Sn2GeTe3 in P-3m1 by r2SCAN + spin-orbit coupling → VB spin splitting 0.00 meV, VB spin-splitting coefficient α 0.00 eV Å, conduction-electron spin splitting 0.00 meV, conduction band spin splitting parameter α_c 0.00 eV Å
Cs6O(AsO4)Br in F-43m by r2SCAN + spin-orbit coupling → VB spin splitting 0.00 meV, conduction-electron spin splitting 0.00 meV
C9H11FN6O2 in P-1, #2 by r2SCAN + spin-orbit coupling → VB spin splitting 0.00 meV, VB spin-splitting coefficient α 0.00 eV Å, conduction-electron spin splitting 0.00 meV, conduction band spin splitting parameter α_c 0.00 eV Å
cesium thallium titanium chloride (CsTlTiCl6) in P312, #149 by r2SCAN + spin-orbit coupling → VB spin splitting 33 meV, conduction-electron spin splitting 2 meV
C24H34N2O2Si2 in P-1, #2 by r2SCAN + spin-orbit coupling → VB spin splitting 0.00 meV, VB spin-splitting coefficient α 0.00 eV Å, conduction-electron spin splitting 0.00 meV, conduction band spin splitting parameter α_c 0.00 eV Å
barium tin arsenide (Ba4SnAs4) in P4_2/nmc, #137 by r2SCAN + spin-orbit coupling → VB spin splitting 0.00 meV, VB spin-splitting coefficient α 0.00 eV Å, conduction-electron spin splitting 0.00 meV, conduction band spin splitting parameter α_c 0.00 eV Å
silver mercury protactinium bromide (AgHg2PaBr6) in P-3m1, #164 by r2SCAN + spin-orbit coupling → VB spin splitting 0.00 meV, VB spin-splitting coefficient α 0.00 eV Å, conduction-electron spin splitting 0.00 meV, conduction band spin splitting parameter α_c 0.00 eV Å
CaAg2O4 in I41/a by r2SCAN + spin-orbit coupling → VB spin splitting 0.00 meV, VB spin-splitting coefficient α 0.00 eV Å, conduction-electron spin splitting 0.00 meV, conduction band spin splitting parameter α_c 0.00 eV Å
Ba1 O11 P4 in P2_1/c, #14 by r2SCAN + spin-orbit coupling → VB spin splitting 0.00 meV, VB spin-splitting coefficient α 0.00 eV Å, conduction-electron spin splitting 0.00 meV, conduction band spin splitting parameter α_c 0.00 eV Å
C4 F9 K1 O3 S1 in P-1, #2 by r2SCAN + spin-orbit coupling → VB spin splitting 0.00 meV, VB spin-splitting coefficient α 0.00 eV Å, conduction-electron spin splitting 0.00 meV, conduction band spin splitting parameter α_c 0.00 eV Å
CuAt in I4/m by r2SCAN + spin-orbit coupling → VB spin splitting 0.00 meV, VB spin-splitting coefficient α 0.00 eV Å, conduction-electron spin splitting 0.00 meV, conduction band spin splitting parameter α_c 0.00 eV Å
ordered Sr3As1.5P0.5 in P2_1/c, #14 by r2SCAN + spin-orbit coupling → VB spin splitting 0.00 meV, VB spin-splitting coefficient α 0.00 eV Å, conduction-electron spin splitting 0.00 meV, conduction band spin splitting parameter α_c 0.00 eV Å
B2 Ge1 O5 in P1, #1 by r2SCAN + spin-orbit coupling → VB spin splitting 2 meV, conduction-electron spin splitting 0.00 meV
Cu2AuPSe4 in I-42m by r2SCAN + spin-orbit coupling → VB spin splitting 10 meV, VB spin-splitting coefficient α 0.29 eV Å, conduction-electron spin splitting 20 meV, conduction band spin splitting parameter α_c 1.4 eV Å
barium lanthanum tungsten oxide (BaLa2WO7) in P2_1/c, #14 by r2SCAN + spin-orbit coupling → VB spin splitting 0.00 meV, VB spin-splitting coefficient α 0.00 eV Å, conduction-electron spin splitting 0.00 meV, conduction band spin splitting parameter α_c 0.00 eV Å
(NH4)2C6O8N6 in C2/m, #12 by r2SCAN + spin-orbit coupling → VB spin splitting 0.00 meV, VB spin-splitting coefficient α 0.00 eV Å, conduction-electron spin splitting 0.00 meV, conduction band spin splitting parameter α_c 0.00 eV Å